Computed values

Calculations on the reaction O-AlMeCl* + H → O-AlCl* + CH4 (ligand's removal by a hydrogen atom; following O-H* + AlMe2Cl → O-AlMeCl* + CH4; the grafted Al is bonded to one O and one OH of the surface) on OH-terminated α-cristobalite SiO₂(101) with 4.9 OH nm⁻² as single silanols (slab area 1.63 nm² per cell) with transition-state theory on RPBE//r²SCAN+rVV10 (remark: not checked against measurements) yield a common logarithm of the reaction rate in s⁻¹ per open site under 1 Torr of reactant gas at 100 °C of -7.4, a common logarithm of the reaction rate in s⁻¹ per open site under 1 Torr of reactant gas at 200 °C of -4.7, a common logarithm of the reaction rate in s⁻¹ per open site under 1 Torr of reactant gas at 300 °C of -2.9 and a common logarithm of the reaction rate in s⁻¹ per open site under 1 Torr of reactant gas at 400 °C of -1.7.
Calculations on the etch step (*N)2(*NH)SiF + CF4(g) → (*N)2SiF2 + *NH(CF3) (CF4 breaking the Si-N back bond (to *NH)) on F/NH-terminated β-Si₃N₄(0001) (6.0 F/nm², 6.0 NH/nm²) (supercell cross-section 1.50 nm²) with transition-state theory on r²SCAN+rVV10 (remark: this method missed its lab check on barriers; a structure isn't fully relaxed) yield a log10 of the elementary-step rate per free surface site in s⁻¹ from the gas at p = 1 Torr and T = 25 °C of -69.6, a log10 of the elementary-step rate per free surface site in s⁻¹ from the gas at p = 1 Torr and T = 250 °C of -39.1, a log10 of the elementary-step rate per free surface site in s⁻¹ from the gas at p = 1 Torr and T = 600 °C of -22.6, a log10(k/s⁻¹) for barrier crossing from the adsorbed state at 25 °C of -63.6, a log10(k/s⁻¹) for barrier crossing from the adsorbed state at 250 °C of -31.5 and a log10(k/s⁻¹) for barrier crossing from the adsorbed state at 600 °C of -14.4.
Calculations on the etch step (*Ge)2(*GeH)Ge(CH3) + HF(g) → (*Ge)2GeF(CH3) + *GeH2 (HF breaking the Ge-Ge dimer bond) on Ge(100)(2×1) with two H atoms per dimer (one on each Ge) (supercell cross-section 1.28 nm²) with transition-state theory on r²SCAN+rVV10 (remark: this method missed its lab check on barriers) yield a log10 of the elementary-step rate per free surface site in s⁻¹ from the gas at p = 1 Torr and T = 25 °C of -16.1, a log10 of the elementary-step rate per free surface site in s⁻¹ from the gas at p = 1 Torr and T = 250 °C of -7.8, a log10 of the elementary-step rate per free surface site in s⁻¹ from the gas at p = 1 Torr and T = 600 °C of -3.4, a log10(k/s⁻¹) for barrier crossing from the adsorbed state at 25 °C of -10.3 and a log10(k/s⁻¹) for barrier crossing from the adsorbed state at 250 °C of -0.8.
Calculations on the etch step Br2(g) → Br (held as an anion, near the surface but with no covalent bond to it) + Br (on a further Si and its neighbour Si), with the surface's Si-Si parted (the first reaction of Br2 near the Si-Si chain bond of (*Si)(*SiH)2SiBr) on slab of Si(110) whose top-layer atoms are each capped with one H (supercell cross-section 1.25 nm²) with transition-state theory on HSE06-D3(BJ)//r²SCAN+rVV10 with a CCSD(T) cluster correction (remark: r2SCAN+rVV10 missed its lab check on barriers; a lower path may exist; another bond may react more easily) yield a log10 of the elementary-step rate per free surface site in s⁻¹ from the gas at p = 1 Torr and T = 25 °C of -13.5, a log10 of the elementary-step rate per free surface site in s⁻¹ from the gas at p = 1 Torr and T = 250 °C of -6.8, a log10 of the elementary-step rate per free surface site in s⁻¹ from the gas at p = 1 Torr and T = 600 °C of -3.1, a log10(k/s⁻¹) for barrier crossing from the adsorbed state at 25 °C of -8.4, a log10(k/s⁻¹) for barrier crossing from the adsorbed state at 250 °C of 0.4 and a log10(k/s⁻¹) for barrier crossing from the adsorbed state at 600 °C of 5.1.